First-principles data

r²SCAN run on wurtzite ZnO co-doped with Li (4.17% of cation sites) and In (4.17% of cation sites), σ = 0, Zn44Li2In2O48 SQS (one configuration), lowest path found for P reversal of 48 f.u., no constraint on the path (remark: not checked against measurements) finished: switching barrier = 56.4 meV per formula unit
r²SCAN run on InGaZnO4 (amorphous, low density, 4.75 g/cm³), Ga atom (bonded to 5 O at 1.88 to 2.03 Å), pristine, quenched model 3 (remark: such values missed their lab check; a learned potential made the glass) finished: quadrupole coupling C_Q of ⁷¹Ga = -14.6 MHz, field-gradient asymmetry η = 0.66
r2SCAN+rVV10//rev-vdW-DF2 run on reaction CH3C(CH2)C(CH3)CH3* → dmbd* + H* on Ru(0001), dmbd: 2,3-dimethylbutadiene (remark: the same calculation in rev-vdW-DF2 missed its lab check) finished: activation barrier from the adsorbed reactant = 0.22 eV
LDA run on tetragonal (P42/nmc) Hf0.25Zr0.75O2 with Ge on 3.12% of the cation sites, stress-free, one quasi-random Zr24Hf7GeO64 cell (remark: not checked against measurements) finished: mean optical permittivity = 5.48
r2SCAN+rVV10 run on amorphous WO3 surface bearing 4.1 OH groups per square nanometer, a model of the native oxide on W metal, reaction O-H* + Ru(EtCp)2 → O-Ru(EtCp)* + EtCpH (Ru(EtCp)2 = bis(ethylcyclopentadienyl)ruthenium) at a full inhibitor layer of bis(dimethylamino)dimethylsilane (bound by SiMe2(NMe2)2 + 2 H* → SiC4H13N* + C2H7N; 2.0 per nm²), less one molecule per cell,, slab cell with a surface area of 1.46 nm² (remark: not checked against measurements; one patch of a glass that a learned potential made) finished: reaction energy (from the separated reactants to the adsorbed products) = 0.61 eV, reaction energy (from the separated reactants to the separated products) = 0.88 eV
r²SCAN run on amorphous In-Ga-Zn oxide (In:Ga:Zn = 2:2:1), In atom (neighbours O at 2.01, 2.10, 2.14, 2.21, 2.39 and 2.51 Å; nearest metal Ga at 2.96 Å; 2.54 Å from the defect) at interstitial H (charge +1; as a hydroxyl; nearest metals Zn at 2.3 Å, In at 2.5 Å, Zn at 2.6 Å, In at 2.6 Å and In at 2.8 Å) (remark: not checked against measurements; a learned potential made the glass; without the cell's charged background, about 0.2 eV higher per unit of positive charge; with the core hole its sign may differ) finished: initial-state In 1s binding-energy shift (relative to its element's mean in the defect-free film) = -0.23 eV, initial-state In 1s binding-energy shift (relative to the same atom without the defect) = 0.31 eV
r²SCAN run on non-crystalline In–Ga–Zn oxide with [In]:[Ga]:[Zn] = 2:3:1, O atom (bonded to 2 Ga and 1 Zn; to 1 In, 1 Ga and 1 Zn without the defect; 3.40 Å from the defect) at an O vacancy holding one H (charge -1; as H on metal; the missing O was bonded to 1 In, 2 Ga and 1 Zn; nearest metals Zn at 1.5 Å, Ga at 1.8 Å, Ga at 2.1 Å, Zn at 2.6 Å and In at 3.6 Å) (remark: not checked against measurements; a learned potential made the glass; metals trap two of the electrons, and in HSE06 such forms are almost never as stable as charge +1; without the cell's charged background, about 0.2 eV higher per unit of positive charge; with the core hole its sign may differ) finished: initial-state O 1s binding-energy shift (relative to its element's mean in the defect-free film) = -0.56 eV, initial-state O 1s binding-energy shift (relative to the same atom without the defect) = -0.09 eV
rev-vdW-DF2 run on the reaction CO* → C* + O* on Si-terminated Mo3Si(110) (remark: not checked against measurements) finished: reaction energy (each species adsorbed separately) = 0.68 eV